Hf(NH2)CpCl2 adsorbed on Hf/N-terminated HfN(100) by optB88-vdW//rev-vdW-DF2 (remark: the same calculation in rev-vdW-DF2 missed its lab check) → formation energy referenced to solid Hf and gas-phase CH4, HCl, NH3 and H2 -2.82 eV
Sc/Si-terminated ScSi(010) (axes c < a < b) with adsorbed cyclo[C(CH3)CH(Si)CHCHCH] by optB88-vdW//rev-vdW-DF2 (remark: the same calculation in rev-vdW-DF2 missed its lab check; some starts fell apart, so it may be short-lived) → ΔE_form with CH4, SiH4 and H2 gases as the energy reference 5.11 eV